fourfold-coordinated vacancy adjacent to one Mg dopant in polar HfO2 at Δμ(O) = −2 eV; VASP (HSE06 single points, Freysoldt) (remark: Fermi level 2 eV below the conduction edge); formation energy (E_form): 2.58 eV
Cl on a fourfold site next to Ti and Si in Y2O3 at a relative chemical potential Δμ(O) of −4.2 eV; our DFT code (r2SCAN, Freysoldt) (remark: Fermi level 2 eV below the conduction edge); formation energy (E_form): 1.16 eV